Compound & Symmetry & Functional & Mean distance d$_{avg}$ of the 8 nearest atoms from the Rh site [Å] \\
\hline
Bi2 Rh1 & C2/m, No. 12 & DFT (PBEsol) & 2.790 \\